harmonic transition-state theory on optB88-vdW//rev-vdW-DF2 predicts that the reaction CHC* → C2* + H* on Ru(10-11) (remark: the same calculation in rev-vdW-DF2 missed its lab check on barriers) has a log10 of the forward rate coefficient in s⁻¹ at 200 °C of -1.2, a log10 of the forward rate coefficient in s⁻¹ at 300 °C of 1.3, a log10 of the forward rate coefficient in s⁻¹ at 400 °C of 3.1 and a log10 k_b (s⁻¹ per site, unit coverages) at 300 °C of 4.5.
harmonic transition-state theory on RPBE//rev-vdW-DF2 predicts that the decomposition of surface-bound N₂ to 2 surface-bound nitrogen atoms on Mo(110) already carrying 23.2 B per nm² (in-plane cell area 1.12 nm²) (remark: the reactant is unbound in this method, so this means little) has a log10 of the forward rate coefficient in s⁻¹ at 200 °C of 11.7, a log10 of the forward rate coefficient in s⁻¹ at 300 °C of 12.0 and a log10 of the forward rate coefficient in s⁻¹ at 400 °C of 12.2.
harmonic transition-state theory on r2SCAN+rVV10//rev-vdW-DF2 gives surface decomposition of Al(CH₃O)Cl₂* to Al(CH₃O)Cl* + Cl* on the Al termination of Al₃Ta(110) (remark: the same calculation in rev-vdW-DF2 missed its lab check on barriers) a log10 of the forward rate coefficient in s⁻¹ at 200 °C of 6.1, a log10 of the forward rate coefficient in s⁻¹ at 300 °C of 7.3, a log10 of the forward rate coefficient in s⁻¹ at 400 °C of 8.2, a log10 k_b (s⁻¹ per site, unit coverages) at 300 °C of 12.6 and a log₁₀ of the surface reaction probability per collision from the gas phase at 300 °C of 0.0.
harmonic transition-state theory on RPBE//rev-vdW-DF2 gives the surface reaction cyclo[CH(SiH₂)CHCHCHCH](ads) → cyclo[CH(SiH)CHCHCHCH](ads) + H(ads) on CoSi₂(110) with mixed Co/Si termination (remark: the saddle has no imaginary mode on a rigid slab) a log10 of the forward rate coefficient in s⁻¹ at 200 °C of 8.9, a log10 of the forward rate coefficient in s⁻¹ at 300 °C of 9.6, a log10 of the forward rate coefficient in s⁻¹ at 400 °C of 10.1 and a log10 k_b (s⁻¹ per site, unit coverages) at 300 °C of 12.9.
harmonic transition-state theory on RPBE//rev-vdW-DF2 predicts that the surface reaction SiH₃* → SiH₂* + H* on the Si-terminated IrSi(011) surface (axes b < a < c) (remark: the saddle is mainly another motion than the bond's breaking; further bonds break past the saddle) has a log10 of the forward rate coefficient in s⁻¹ at 200 °C of 8.7, a log10 of the forward rate coefficient in s⁻¹ at 300 °C of 9.5, a log10 of the forward rate coefficient in s⁻¹ at 400 °C of 10.0 and a log10 k_b (s⁻¹ per site, unit coverages) at 300 °C of 7.5.
harmonic transition-state theory on r2SCAN+rVV10//rev-vdW-DF2 gives the reaction Ta(NH3)F2* → Ta(NH3)F* + F* on N-terminated ε-TaN(10-11) (remark: the same calculation in rev-vdW-DF2 missed its lab check on barriers) a log10 of the forward rate coefficient in s⁻¹ at 200 °C of 2.9, a log10 of the forward rate coefficient in s⁻¹ at 300 °C of 4.7, a log10 of the forward rate coefficient in s⁻¹ at 400 °C of 6.0 and a log10 k_b (s⁻¹ per site, unit coverages) at 300 °C of 2.7.
harmonic transition-state theory on optB88-vdW//rev-vdW-DF2 predicts that the splitting of surface-bound SiHN(C(CH₃)(NCH₃))(CH₃) into surface-bound SiN(C(CH₃)(NCH₃))(CH₃) and one hydrogen adatom on the (111) face of copper (remark: the same calculation in rev-vdW-DF2 missed its lab check on barriers) has a log10 of the forward rate coefficient in s⁻¹ at 200 °C of 8.3, a log10 of the forward rate coefficient in s⁻¹ at 300 °C of 9.1, a log10 of the forward rate coefficient in s⁻¹ at 400 °C of 9.7 and a log10 k_b (s⁻¹ per site, unit coverages) at 300 °C of 9.6.
harmonic transition-state theory on r2SCAN+rVV10//rev-vdW-DF2 gives the reaction MoO(NH3)Cl* → MoO(NH3)* + Cl* on Mo/N-terminated β-Mo2N(001) (remark: the same calculation in rev-vdW-DF2 missed its lab check on barriers) a log10 of the forward rate coefficient in s⁻¹ at 200 °C of 5.4, a log10 of the forward rate coefficient in s⁻¹ at 300 °C of 6.8, a log10 of the forward rate coefficient in s⁻¹ at 400 °C of 7.7 and a log10 k_b (s⁻¹ per site, unit coverages) at 300 °C of 11.9.
harmonic transition-state theory on r2SCAN+rVV10//rev-vdW-DF2 gives RhF* dissociation to Rh* and F* on Rh(111) at a preadsorbed N coverage of 6.0 nm⁻² (in-plane cell area 1.01 nm²) (remark: the same calculation in rev-vdW-DF2 missed its lab check on clean surfaces' barriers; the layer has a lower arrangement that the search missed; the slab's lower magnetic state isn't used) a log10 of the forward rate coefficient in s⁻¹ at 200 °C of 4.6, a log10 of the forward rate coefficient in s⁻¹ at 300 °C of 6.0, a log10 of the forward rate coefficient in s⁻¹ at 400 °C of 6.9 and a log10 k_b (s⁻¹ per site, unit coverages) at 300 °C of 8.7.
harmonic transition-state theory on rev-vdW-DF2 predicts that the reaction SiCl3I* → SiCl2I* + Cl* on Si-terminated tetragonal WSi2(112) (remark: this method missed its lab check on barriers) has a log10 of the forward rate coefficient in s⁻¹ at 200 °C of 8.0, a log10 of the forward rate coefficient in s⁻¹ at 300 °C of 9.0, a log10 of the forward rate coefficient in s⁻¹ at 400 °C of 9.6, a log10 k_b (s⁻¹ per site, unit coverages) at 300 °C of -5.0 and a log₁₀ of the surface reaction probability per collision from the gas phase at 300 °C of -3.6.
harmonic transition-state theory on rev-vdW-DF2 predicts that the breakup of surface-bound SiF₂I₂ into surface-bound SiFI₂ and F fragments on (021)-oriented, Si-terminated C49 TiSi₂ (crystal axes chosen so that a < c < b) (remark: this method missed its lab check on barriers; the path may rise further; only an estimate, as no saddle converged) has a log10 of the forward rate coefficient in s⁻¹ at 200 °C of 6.3, a log10 of the forward rate coefficient in s⁻¹ at 300 °C of 7.3, a log10 of the forward rate coefficient in s⁻¹ at 400 °C of 8.1, a log10 k_b (s⁻¹ per site, unit coverages) at 300 °C of 1.8 and a log₁₀ of the surface reaction probability per collision from the gas phase at 300 °C of -6.3.
harmonic transition-state theory on rev-vdW-DF2 gives the reaction CH3C* → CH3* + C* on Ru/Si-terminated CsCl-type RuSi(110) (remark: this method missed its lab check on barriers) a log10 of the forward rate coefficient in s⁻¹ at 200 °C of -5.2, a log10 of the forward rate coefficient in s⁻¹ at 300 °C of -2.0, a log10 of the forward rate coefficient in s⁻¹ at 400 °C of 0.2 and a log10 k_b (s⁻¹ per site, unit coverages) at 300 °C of 4.7.
harmonic transition-state theory on r2SCAN+rVV10//rev-vdW-DF2 gives the reaction Ti(CH3CH(CH3)O)(NH3)* → Ti(CH3CH(CH3)O)(NH2)* + H* on N/Ti-terminated TiN(100) (remark: the same calculation in rev-vdW-DF2 missed its lab check on barriers; the barrier may be too low, as DFT didn't follow the whole path) a log10 of the forward rate coefficient in s⁻¹ at 200 °C of 10.0, a log10 of the forward rate coefficient in s⁻¹ at 300 °C of 10.5, a log10 of the forward rate coefficient in s⁻¹ at 400 °C of 10.8 and a log10 k_b (s⁻¹ per site, unit coverages) at 300 °C of 0.1.
harmonic transition-state theory on optB88-vdW//rev-vdW-DF2 gives the reaction AlH(CH₃)₂* + TiF₄* → AlH(CH₃)₂F* + TiF₃* on the Al-terminated Al₃Ti(110) surface (remark: the same calculation in rev-vdW-DF2 missed its lab check on barriers) a log10 of the forward rate coefficient in s⁻¹ per surface site at 200 °C, for unit coverages of the reactants of 6.0, a log10 of the forward rate coefficient in s⁻¹ per surface site at 300 °C, for unit coverages of the reactants of 7.3, a log10 of the forward rate coefficient in s⁻¹ per surface site at 400 °C, for unit coverages of the reactants of 8.3 and a log10 k_b (s⁻¹ per site, unit coverages) at 300 °C of 9.2.
harmonic transition-state theory on rev-vdW-DF2 predicts that IrF₂(ads) → IrF(ads) + F(ads) on IrAl(110) with mixed Al/Ir termination (remark: this method missed its lab check on barriers; the surface itself rearranges) has a log10 of the forward rate coefficient in s⁻¹ at 200 °C of 7.8, a log10 of the forward rate coefficient in s⁻¹ at 300 °C of 8.7, a log10 of the forward rate coefficient in s⁻¹ at 400 °C of 9.4 and a log10 k_b (s⁻¹ per site, unit coverages) at 300 °C of 3.4.
harmonic transition-state theory on RPBE//rev-vdW-DF2 predicts that the reaction Al(CH3CH(CH2)CH3)3* + ScI3* → Al(CH3CH(CH2)CH3)3I* + ScI2* on Al/Sc-terminated Al3Sc(111) (remark: no saddle, and the path may rise further) has a log10 of the forward rate coefficient in s⁻¹ per surface site at 200 °C, for unit coverages of the reactants of 2.9, a log10 of the forward rate coefficient in s⁻¹ per surface site at 300 °C, for unit coverages of the reactants of 4.5 and a log10 of the forward rate coefficient in s⁻¹ per surface site at 400 °C, for unit coverages of the reactants of 5.6.
harmonic transition-state theory on optB88-vdW//rev-vdW-DF2 predicts that W(CO)₆* → W(CO)₅* + CO* on W(110) (remark: the same calculation in rev-vdW-DF2 missed its lab check on barriers; the path may rise further; only an estimate, as no saddle converged) has a log10 of the forward rate coefficient in s⁻¹ at 200 °C of 7.6, a log10 of the forward rate coefficient in s⁻¹ at 300 °C of 8.3, a log10 of the forward rate coefficient in s⁻¹ at 400 °C of 8.8, a log10 k_b (s⁻¹ per site, unit coverages) at 300 °C of -35.8 and a log₁₀ of the surface reaction probability per collision from the gas phase at 300 °C of -4.7.
harmonic transition-state theory on r2SCAN+rVV10//rev-vdW-DF2 gives the reaction CoCp(CO)2* → Co(cyclo[CCHCHCHCH])(CO)2* + H* on Co(0001) (remark: the same calculation in rev-vdW-DF2 missed its lab check on barriers; its magnetic state may differ from rev-vdW-DF2's; a lower path, on which other bonds change too, may exist) a log10 of the forward rate coefficient in s⁻¹ at 200 °C of 5.1, a log10 of the forward rate coefficient in s⁻¹ at 300 °C of 6.5, a log10 of the forward rate coefficient in s⁻¹ at 400 °C of 7.6, a log10 k_b (s⁻¹ per site, unit coverages) at 300 °C of 4.8 and a log₁₀ of the surface reaction probability per collision from the gas phase at 300 °C of 0.0.
harmonic transition-state theory on rev-vdW-DF2 predicts that Cl atom transfer from adsorbed SiHCl to the Si-terminated (112) surface of tetragonal MoSi₂, leaving SiH* (remark: this method missed its lab check on barriers) has a log10 of the forward rate coefficient in s⁻¹ at 200 °C of 9.8, a log10 of the forward rate coefficient in s⁻¹ at 300 °C of 10.3 and a log10 of the forward rate coefficient in s⁻¹ at 400 °C of 10.6.
harmonic transition-state theory on optB88-vdW//rev-vdW-DF2 predicts that the reaction Me-amd* → CH3NC(CH3)NCH2* + H* on Ni(111) (Me-amd: N,N'-dimethylacetamidinate) (remark: the same calculation in rev-vdW-DF2 missed its lab check on barriers) has a log10 of the forward rate coefficient in s⁻¹ at 200 °C of 7.6, a log10 of the forward rate coefficient in s⁻¹ at 300 °C of 8.6, a log10 of the forward rate coefficient in s⁻¹ at 400 °C of 9.3 and a log10 k_b (s⁻¹ per site, unit coverages) at 300 °C of 6.6.
harmonic transition-state theory on r2SCAN+rVV10//rev-vdW-DF2 gives the reaction C6H6* → cyclo[CCHCHCHCHCH]* + H* on Si-terminated TiSi(210) (axes b < c < a) (remark: the same calculation in rev-vdW-DF2 missed its lab check on barriers) a log10 of the forward rate coefficient in s⁻¹ at 200 °C of 1.4, a log10 of the forward rate coefficient in s⁻¹ at 300 °C of 3.4, a log10 of the forward rate coefficient in s⁻¹ at 400 °C of 4.8, a log10 k_b (s⁻¹ per site, unit coverages) at 300 °C of 4.5 and a log₁₀ of the surface reaction probability per collision from the gas phase at 300 °C of -6.3.
harmonic transition-state theory on r2SCAN+rVV10//rev-vdW-DF2 gives the reaction Al(C2H5)2F* → Al(C2H5)2* + F* on Al/Rh-terminated RhAl(110) (remark: the same calculation in rev-vdW-DF2 missed its lab check on barriers) a log10 of the forward rate coefficient in s⁻¹ at 200 °C of 2.9, a log10 of the forward rate coefficient in s⁻¹ at 300 °C of 4.9, a log10 of the forward rate coefficient in s⁻¹ at 400 °C of 6.3, a log10 k_b (s⁻¹ per site, unit coverages) at 300 °C of 11.1 and a log₁₀ of the surface reaction probability per collision from the gas phase at 300 °C of 0.0.
harmonic transition-state theory on r2SCAN+rVV10//rev-vdW-DF2 predicts that the reaction IrCl(CO)3* + B* → Ir(CO)3* + BCl* on Ir(111) (remark: the same calculation in rev-vdW-DF2 missed its lab check on barriers) has a log10 of the forward rate coefficient in s⁻¹ per surface site at 200 °C, for unit coverages of the reactants of 5.2, a log10 of the forward rate coefficient in s⁻¹ per surface site at 300 °C, for unit coverages of the reactants of 6.5, a log10 of the forward rate coefficient in s⁻¹ per surface site at 400 °C, for unit coverages of the reactants of 7.4 and a log10 k_b (s⁻¹ per site, unit coverages) at 300 °C of 0.4.
harmonic transition-state theory on r2SCAN+rVV10//rev-vdW-DF2 predicts that CH₂NCH* dissociation to CH₂NC* + H* on Ni-terminated δ-Ni₂Si(100) (cell axes ordered b < a < c) (remark: the same calculation in rev-vdW-DF2 missed its lab check on barriers) has a log10 of the forward rate coefficient in s⁻¹ at 200 °C of 4.3, a log10 of the forward rate coefficient in s⁻¹ at 300 °C of 5.7, a log10 of the forward rate coefficient in s⁻¹ at 400 °C of 6.7 and a log10 k_b (s⁻¹ per site, unit coverages) at 300 °C of 4.9.
harmonic transition-state theory on optB88-vdW//rev-vdW-DF2 predicts that the reaction Al(iPr-amd)(C2H5)* → Al(iPr-amd)* + C2H5* on Al-terminated θ-CuAl2(001) (iPr-amd: N,N'-diisopropylacetamidinate) (remark: the same calculation in rev-vdW-DF2 missed its lab check on barriers; the saddle has no imaginary mode on a rigid slab) has a log10 of the forward rate coefficient in s⁻¹ at 200 °C of 2.6, a log10 of the forward rate coefficient in s⁻¹ at 300 °C of 4.3, a log10 of the forward rate coefficient in s⁻¹ at 400 °C of 5.5 and a log10 k_b (s⁻¹ per site, unit coverages) at 300 °C of 6.8.
harmonic transition-state theory on optB88-vdW//rev-vdW-DF2 predicts that the reaction chain-C6* → CCCC* + C2* on Si-terminated PtSi(011) (axes b < a < c) (chain-C6: a chain of bare carbon atoms) (remark: the same calculation in rev-vdW-DF2 missed its lab check on barriers) has a log10 of the forward rate coefficient in s⁻¹ at 200 °C of -8.6, a log10 of the forward rate coefficient in s⁻¹ at 300 °C of -4.9, a log10 of the forward rate coefficient in s⁻¹ at 400 °C of -2.3 and a log10 k_b (s⁻¹ per site, unit coverages) at 300 °C of 3.2.
harmonic transition-state theory on optB88-vdW//rev-vdW-DF2 gives surface decomposition of SiCl₃F* to SiCl₂F* + Cl* on the Si termination of NbSi₂(10-12) (remark: the same calculation in rev-vdW-DF2 missed its lab check on barriers) a log10 of the forward rate coefficient in s⁻¹ at 200 °C of 6.3, a log10 of the forward rate coefficient in s⁻¹ at 300 °C of 7.3, a log10 of the forward rate coefficient in s⁻¹ at 400 °C of 8.0, a log10 k_b (s⁻¹ per site, unit coverages) at 300 °C of -0.9 and a log₁₀ of the surface reaction probability per collision from the gas phase at 300 °C of -4.8.
harmonic transition-state theory on optB88-vdW//rev-vdW-DF2 predicts that the reaction Ni(Me-amd)* → Ni* + Me-amd* on Al/Ni-terminated NiAl(110) precovered with 12.8 Al per nm² (0.94 nm² cell, Me-amd: N,N'-dimethylacetamidinate) (remark: the same calculation in rev-vdW-DF2 missed its lab check on clean surfaces' barriers; the surface itself rearranges) has a log10 of the forward rate coefficient in s⁻¹ at 200 °C of 11.3, a log10 of the forward rate coefficient in s⁻¹ at 300 °C of 11.7, a log10 of the forward rate coefficient in s⁻¹ at 400 °C of 12.0 and a log10 k_b (s⁻¹ per site, unit coverages) at 300 °C of 9.7.
harmonic transition-state theory on optB88-vdW//rev-vdW-DF2 gives the reaction CH2CO* → CHCO* + H* on Pt(111) (remark: the same calculation in rev-vdW-DF2 missed its lab check on barriers) a log10 of the forward rate coefficient in s⁻¹ at 200 °C of 5.2, a log10 of the forward rate coefficient in s⁻¹ at 300 °C of 6.5, a log10 of the forward rate coefficient in s⁻¹ at 400 °C of 7.5, a log10 k_b (s⁻¹ per site, unit coverages) at 300 °C of 6.1 and a log₁₀ of the surface reaction probability per collision from the gas phase at 300 °C of 0.0.
harmonic transition-state theory on RPBE//rev-vdW-DF2 gives the reaction Ni(iPr-amd)2* → Ni(CH3CH(CH3)NC(CH2)NCH(CH3)CH3)(iPr-amd)* + H* on Si-terminated NiSi2(111) (iPr-amd: N,N'-diisopropylacetamidinate) a log10 of the forward rate coefficient in s⁻¹ at 200 °C of -7.9, a log10 of the forward rate coefficient in s⁻¹ at 300 °C of -4.3, a log10 of the forward rate coefficient in s⁻¹ at 400 °C of -1.7, a log10 k_b (s⁻¹ per site, unit coverages) at 300 °C of -4.1 and a log₁₀ of the surface reaction probability per collision from the gas phase at 300 °C of -25.7.